alpha-Al2O3 (R-3c), Mg on Al's site next to interstitial Cu
functional: HSE06
remark: Mg_Al–Cu_i can rearrange into a lower defect
E_bind for Mg_Al^-1 + Cu_i^+2 ⇌ (Mg_Al-Cu_i)^+1 (positive = bound): 1.14 eV
E_bind for Mg_Al^-1 + Cu_i^+1 ⇌ (Mg_Al-Cu_i)^0 (positive = bound): 0.66 eV

HgP2 (P43212), P vacancy, site 8b at 0.02 0.02 0.63, in the growth that favours it most
functional: r2SCAN with HSE06 band edges
remark: further charges may be stable
defect formation energy of the 0 charge state for E_F at the valence band edge: 1.70 eV
defect formation energy of the -1 charge state for E_F at the valence band edge: 2.44 eV